Computed values

| formula | symmetry | case | functional | electronic DOS in a window of about ±0.4 eV centered on the Fermi energy [states/eV per atom] |
|---|---|---|---|---|
| WCrMn4 | F-43m | Ni substituting for Cr, 1 in 4 | SOGGA11 | 1.455 |